{"compound": "β-molybdenum monoboride", "system": "neutral interstitial O (O_i), 28-atom supercell, Mo-rich conditions", "method": "DFT (LDA)", "remark": "doubtful: it includes the strain energy of another functional's geometry", "energy of formation [eV]": 2.4}
{"compound": "trigonal In5AlN6", "space_group": "P3m1, trigonal", "system": "neutral vacancy on the N sublattice (VN) (site 5 of 6), vs. pure elements, 36 atoms/cell", "method": "DFT-PBE", "remark": "doubtful", "energy of formation [eV]": 1.3}
{"compound": "wurtzite GaN", "space_group": "P63mc", "system": "neutral N vacancy, under +2% of biaxial strain in the (0001) plane, 36-atom cell, Ga-rich", "method": "DFT-PBE", "remark": "doubtful: it includes the strain energy of another functional's geometry", "energy of formation [eV]": 2.6}
{"compound": "tetragonal Ge (germanium)", "space_group": "I4_1/amd, tetragonal", "system": "neutral interstitial O (O_i), 32-atom supercell at +0.5% equibiaxial strain parallel to (001), pure elements as reservoirs", "method": "DFT-PBEsol", "energy of formation [eV]": -1.3}
{"compound": "monoclinic ordered CdSe0.2Te0.8", "space_group": "Cm, monoclinic", "system": "neutral vacancy on the Te sublattice (VTe) (site 3 of 4), vs. pure elements, 30 atoms/cell", "method": "PET-MAD-S 1.6 (machine-learned potential)", "energy of formation [eV]": 2.9}
{"compound": "trigonal MgCd2PAs", "space_group": "P3m1, trigonal", "system": "neutral vacancy on the Cd sublattice (VCd) (next to 3 As, 3 Cd and 1 P), vs. pure elements, 30 atoms/cell", "method": "DFT (LDA)", "remark": "doubtful: it includes the strain energy of another functional's geometry", "energy of formation [eV]": 1.3}
{"compound": "cubic PdSe2 (palladium diselenide)", "space_group": "Pa-3, cubic", "system": "neutral Se-on-Pd antisite defect (SePd), 24-atom supercell, Se-rich conditions", "method": "DFT-PBEsol", "remark": "doubtful: it includes the strain energy of another functional's geometry", "energy of formation [eV]": 0.8}
{"compound": "monoclinic ordered Cd0.5Zn0.5WO4", "space_group": "P2, monoclinic", "system": "neutral vacancy on the W sublattice (VW) (4-fold site), vs. pure elements, 24 atoms/cell", "method": "DFT-PBEsol", "energy of formation [eV]": 11.7}